crystal & case & theory & remark & result \\
\hline
layered hexagonal (held flat) ZnO with Be on 8.33% of the cation sites & stress-free, one quasi-random Zn44Be4O48 cell & r2SCAN+rVV10 & - & volume per cation site 21.80 Å^3; c/a ratio 1.352 \\
Si-substituted wurtzite Al$_{0.75}$Sc$_{0.25}$N (cation-site fraction 6.25%) with compensating cation vacancies (cation-site fraction 2.08%) & fully relaxed, one Al$_{32}$Sc$_{12}$Si$_3$N$_{48}$ SQS, uniform switching through the layered hexagonal (P6_3/mmc) structure & r2SCAN+rVV10 & - & transition-state cell volume normalized per cation site 21.13 Å^3; ratio of lattice constants c/a at the transition state 1.276; calculated bandgap (at the transition state) 2.36 eV \\
Ga-substituted Al$_{0.67}$Sc$_{0.33}$N in the layered hexagonal phase, kept flat, with Ga at 8.33% cation-site occupancy & in-plane lattice fixed to that of wurtzite (0001) at +1% biaxial strain, one Al$_{28}$Sc$_{16}$Ga$_4$N$_{48}$ special quasirandom structure & r2SCAN+rVV10 & - & volume per cation site 21.09 Å^3; c/a ratio 1.357; mean biaxial stress (tension positive) -19.0 GPa \\
Y,Ti-codoped polar orthorhombic (Pca2_1) ZrO$_2$ with Y on 6.25% and Ti on 3.12% of the cation sites and compensating vacancies on 1.56% of the O sites & unstressed, one Zr$_{29}$Y$_2$TiO$_{63}$ SQS, +P to −P along the lowest unconstrained path located, 32 f.u. switched & r2SCAN+rVV10 & - & transition-state cell volume normalized per cation site 34.20 Å^3; calculated bandgap (at the transition state) 3.38 eV \\
polar orthorhombic (Pca21) HfO$_2$ with Ti on 6.25% of the cation sites & (111) film, ε$_{xx}$ = ε$_{yy}$ = +1%, single SQS cell (Hf$_{30}$Ti$_2$O$_{64}$), lowest unconstrained switching pathway found, 32 f.u. switched & r2SCAN+rVV10 & - & transition-state cell volume normalized per cation site 34.74 Å^3; calculated bandgap (at the transition state) 3.78 eV \\
polar orthorhombic (Pca21) Hf$_{0.5}$Zr$_{0.5}$O$_2$ with La on 6.25% of the cation sites and compensating vacancies on 1.56% of the O sites & (001) growth plane, -1% biaxial strain, disorder represented by a single quasi-random Hf$_{15}$Zr$_{15}$La$_2$O$_{63}$ supercell & r2SCAN+rVV10 & - & volume per cation site 33.71 Å^3; mean polar off-site displacement of the anion sublattice from fluorite 0.286 Å; mean biaxial stress (tension positive) -4.3 GPa \\
wurtzite GaN with B on 8.33% of the cation sites & (0001) film at 0% biaxial strain, one quasi-random Ga44B4N48 cell & r2SCAN+rVV10 & - & volume per cation site 21.54 Å^3; c/a ratio 1.630; average internal cell parameter u, in units of c 0.3770; mean biaxial stress (tension positive) 0.0 GPa \\
nickel-doped HfO$_2$, antipolar orthorhombic phase (Pbca), 3.12% of cation sites doped, 1.56% of oxygen sites vacant as compensation & zero pressure, one Hf$_{31}$NiO$_{63}$ SQS & r2SCAN+rVV10 & - & volume per cation site 32.88 Å^3; net cell spin moment with initial moments aligned parallel 2 μB \\
polar orthorhombic ZrO$_2$ (space group Pca2_1) with 6.25% of the cations replaced by Sc and 6.25% by Nb & unstressed, one Zr$_{28}$Sc$_2$Nb$_2$O$_{64}$ SQS, uniform polarization inversion, polar → tetragonal → reversed polar & r2SCAN+rVV10 & - & transition-state cell volume normalized per cation site 33.77 Å^3; calculated bandgap (at the transition state) 3.75 eV \\
polar orthorhombic (Pca21) HfO$_2$ with Ba on 3.12% of the cation sites and compensating vacancies on 1.56% of the O sites & film orientation (111), biaxial strain -1%, one Hf$_{31}$BaO$_{63}$ SQS, switching path: uniform, via Pbcm, oxygen through the cation planes & r2SCAN+rVV10 & - & transition-state cell volume normalized per cation site 32.62 Å^3; calculated bandgap (at the transition state) 4.14 eV \\
wurtzite GaN with Be on 25% of the cation sites and Hf on 25% of the cation sites & stress-free, one quasi-random Ga24Be12Hf12N48 cell & r2SCAN+rVV10 & - & volume per cation site 22.44 Å^3; c/a ratio 1.546; average internal cell parameter u, in units of c 0.3967 \\
ZrO$_2$:Al,Y (antipolar Pbca, Al = 3.12% of cations, Y = 3.12% of cations, compensating V_O = 1.56% of O sites) & zero pressure, one Zr$_{30}$AlYO$_{63}$ SQS & r2SCAN+rVV10 & - & volume per cation site 33.66 Å^3 \\
halite-structured Al$_{0.67}$Sc$_{0.33}$N with a cation-site Zn occupancy of 18.8% and compensating nitrogen vacancies making up 6.25% of the N sublattice & zero pressure, one Al$_{23}$Sc$_{16}$Zn$_9$N$_{45}$ SQS & r2SCAN+rVV10 & - & volume per cation site 19.44 Å^3 \\
tetragonal (P42/nmc) HfO2 with Si on 6.25% of the cation sites & clamped to the polar phase's (111) plane at +1% biaxial strain, in its own lowest orientation, one quasi-random Hf30Si2O64 cell & r2SCAN+rVV10 & the tetragonal cell is distorted, and is tetragonal only on average & volume per cation site 33.02 Å^3; mean biaxial stress (tension positive) -0.8 GPa \\
NaCl-type AlN with 4.17% Mg and 4.17% Hf substitution on the cation sublattice & zero pressure, one Al$_{44}$Mg$_2$Hf$_2$N$_{48}$ SQS & r2SCAN+rVV10 & - & volume per cation site 16.94 Å^3 \\
B3 (zinc blende) AlN substitutionally doped with 4.17 cation% Mg and 4.17 anion% O & zero pressure, one Al$_{46}$Mg$_2$N$_{46}$O$_2$ SQS & r2SCAN+rVV10 & - & volume per cation site 20.93 Å^3 \\
polar orthorhombic (Pca21) Hf$_{0.5}$Zr$_{0.5}$O$_2$ with Si on 6.25% of the cation sites & film orientation (111), biaxial strain -1%, one Hf$_{15}$Zr$_{15}$Si$_2$O$_{64}$ SQS, switching path: uniform, via Pbcm, oxygen through the cation planes & r2SCAN+rVV10 & - & transition-state cell volume normalized per cation site 32.67 Å^3; calculated bandgap (at the transition state) 4.40 eV \\
GaN (wurtzite), Sc content 12.5% of cation sites & zero pressure, one Ga$_{42}$Sc$_6$N$_{48}$ SQS & r2SCAN+rVV10 & - & volume per cation site 23.31 Å^3; c/a ratio 1.613; average internal cell parameter u, in units of c 0.3792 \\
polar orthorhombic (Pca21) HfO$_2$ with Lu on 6.25% of the cation sites and compensating vacancies on 1.56% of the O sites & (001) growth plane, 0% biaxial strain, disorder represented by a single quasi-random Hf$_{30}$Lu$_2$O$_{63}$ supercell & r2SCAN+rVV10 & - & volume per cation site 33.37 Å^3; mean polar off-site displacement of the anion sublattice from fluorite 0.273 Å; mean biaxial stress (tension positive) 0.0 GPa \\
dysprosium-doped AlN, rocksalt phase, doping level 33.3% of cation sites & zero pressure, one Al$_{32}$Dy$_{16}$N$_{48}$ SQS & r2SCAN+rVV10 & - & volume per cation site 22.02 Å^3 \\
polar orthorhombic (Pca21) Hf0.5Zr0.5O2 with Gd on 6.25% of the cation sites, Ge on 3.12% of the cation sites and compensating vacancies on 1.56% of the O sites & stress-free, one quasi-random Zr15Hf14Gd2GeO63 cell, uniform polarization reversal with the polar and spacer layers swapping roles & r2SCAN+rVV10 & 4f levels left out & transition-state cell volume normalized per cation site 34.04 Å^3; calculated bandgap (at the transition state) 4.14 eV \\
tetragonal HfO$_2$:Te (P42/nmc, Te at 6.25% of cations) & zero pressure, one Hf$_{30}$Te$_2$O$_{64}$ SQS & r2SCAN+rVV10 & the tetragonal cell is distorted, and is tetragonal only on average & volume per cation site 33.59 Å^3 \\
Sc/Nb-codoped Hf$_{0.5}$Zr$_{0.5}$O$_2$ in the antipolar Pbca phase, 12.5 cation% Sc and 12.5 cation% Nb & zero pressure, one Hf$_{12}$Zr$_{12}$Sc$_4$Nb$_4$O$_{64}$ SQS & r2SCAN+rVV10 & - & volume per cation site 32.76 Å^3 \\
non-polar orthorhombic (Pbcn) HfO2 with Al on 12.5% of the cation sites, Ce on 6.25% of the cation sites and compensating vacancies on 3.12% of the O sites & stress-free, one quasi-random Hf26Al4Ce2O62 cell & r2SCAN+rVV10 & - & volume per cation site 35.37 Å^3 \\
wurtzite-type GaN with scandium on 33.3% of the cation sites, segregated to every second (0001) plane & σ = 0, Ga$_{32}$Sc$_{16}$N$_{48}$ cell, lowest unconstrained +P → −P path found for 48 f.u. & r2SCAN+rVV10 & - & transition-state cell volume normalized per cation site 25.10 Å^3; ratio of lattice constants c/a at the transition state 1.612; calculated bandgap (at the transition state) 2.17 eV \\
monoclinic (P21/c) ZrO2 with Sc on 6.25% of the cation sites and compensating vacancies on 1.56% of the O sites & clamped to the polar phase's (111) plane at +2% biaxial strain, in its own lowest orientation, one quasi-random Zr30Sc2O63 cell & r2SCAN+rVV10 & - & volume per cation site 33.97 Å^3; mean biaxial stress (tension positive) -1.6 GPa \\
P42/nmc tetragonal ZrO$_2$ containing 6.25% aluminum and 6.25% vanadium on the metal sites & zero pressure, one Zr$_{28}$Al$_2$V$_2$O$_{64}$ SQS & r2SCAN+rVV10 & the tetragonal cell is distorted, and is tetragonal only on average & volume per cation site 33.52 Å^3 \\
B3-type AlN with cation-site occupancies of 16.7% Li and 16.7% V & zero pressure, one Al$_{32}$Li$_8$V$_8$N$_{48}$ SQS & r2SCAN+rVV10 & an electronic state is unsure & volume per cation site 21.32 Å^3 \\
polar orthorhombic (Pca21) ZrO$_2$ with Al on 6.25% of the cation sites and compensating vacancies on 1.56% of the O sites & all stresses relaxed to zero, one SQS model Zr$_{30}$Al$_2$O$_{63}$, homogeneous (not domain-wall) switching with polar and spacer layers swapped & r2SCAN+rVV10 & - & transition-state cell volume normalized per cation site 33.71 Å^3; calculated bandgap (at the transition state) 4.03 eV \\
planar-constrained hexagonal h-GaN with 8.33% of the cations replaced by Mg and 4.17% by Nb & zero pressure, one Ga$_{42}$Mg$_4$Nb$_2$N$_{48}$ SQS & r2SCAN+rVV10 & - & volume per cation site 22.45 Å^3; c/a ratio 1.399 \\
O-deficient, Gd-doped monoclinic Hf$_{0.5}$Zr$_{0.5}$O$_2$ (P21/c), 12.5% of cation sites holding Gd and 3.12% of O sites empty for charge neutrality & polar-phase (001) in-plane lattice, ε$_∥$ = 0%, this phase in its lowest-energy epitaxial orientation, single quasirandom Hf$_{14}$Zr$_{14}$Gd$_4$O$_{62}$ supercell & r2SCAN+rVV10 & - & volume per cation site 35.24 Å^3; mean biaxial stress (tension positive) -1.2 GPa \\
La/F co-doped o-HfO$_2$ (nonpolar Pbcn, La on 3.12% of cation sites, F on 1.56% of anion sites) & zero pressure, one Hf$_{31}$LaO$_{63}$F SQS & r2SCAN+rVV10 & - & volume per cation site 36.80 Å^3 \\